Simulation summary

Compound & Theory & Metal–substrate distance [angstrom] \\
\hline
wurtzite-structured ZnO(112̄0)–Cu(001) interface & r2SCAN+rVV10 & 1.91 \\
ZrO₂(210) (polar orthorhombic hafnia type)–Ni(111) interface & r2SCAN+rVV10 & 1.64 \\
scheelite-structured CaMoO₄(001)–Cr(110) interface & r2SCAN+rVV10 & 1.42 \\
monoclinic tungsten trioxide-structured WO₃(001)–Os(0001) interface & r2SCAN+rVV10 & 1.99 \\
ZrO₂(100) (polar orthorhombic hafnia type)–RuAl(110) interface & r2SCAN+rVV10 & 1.59 \\
Sr-terminated orthorhombic perovskite-structured SrHfO₃(010)–Au(111) interface & r2SCAN+rVV10 & 2.76 \\
olivine-structured Mg₂SiO₄(100)–Ag(001) interface & r2SCAN+rVV10 & 2.12 \\
HfO₂(1̄11) (baddeleyite type)–Pt(001) interface & r2SCAN+rVV10 & 1.58 \\
rutile-structured MgF₂(101)–Bi(0001) interface & r2SCAN+rVV10 & 2.95 \\
SiO₂(110) (rutile type)–Cu(111) interface & r2SCAN+rVV10 & 1.99 \\
orthorhombic perovskite-structured NaTaO₃(120)–Pt(001) interface & r2SCAN+rVV10 & 1.92 \\
Cr(110) on Al2SiO5(101) (andalusite structure) & r2SCAN+rVV10 & 1.52 \\
TiAl(101) on Mg-ended KMgF3(001) (cubic perovskite structure) & r2SCAN+rVV10 & 2.30 \\
HfO₂(1̄11) (baddeleyite type)–Cu(001) interface & r2SCAN+rVV10 & 1.62 \\
Pb-terminated tetragonal perovskite-structured PbTiO₃(100)–Cu(111) interface & r2SCAN+rVV10 & 2.40 \\
rock salt-structured CaO(110)–Cd(0001) interface & r2SCAN+rVV10 & 2.65 \\
rock salt-structured LiCl(110)–Zn(0001) interface & r2SCAN+rVV10 & 3.12 \\
Co(0001) on PbWO4(101) (scheelite structure) & r2SCAN+rVV10 & 2.13 \\
rock salt-structured NaF(001)–Ta(110) interface & r2SCAN+rVV10 & 2.51 \\
Hf-terminated orthorhombic perovskite-structured SrHfO₃(010)–Ag(001) interface & r2SCAN+rVV10 & 2.34 \\
cubic perovskite-structured KTaO₃(110)–Cu(111) interface & r2SCAN+rVV10 & 1.72 \\
Ag(111) on SiO2(001) (α-cristobalite structure) & r2SCAN+rVV10 & 1.87 \\
ZrO₂(210) (polar orthorhombic hafnia type)–CoAl(110) interface & r2SCAN+rVV10 & 1.60 \\
Au(111) on TiO2(001) (brookite structure) & r2SCAN+rVV10 & 2.28 \\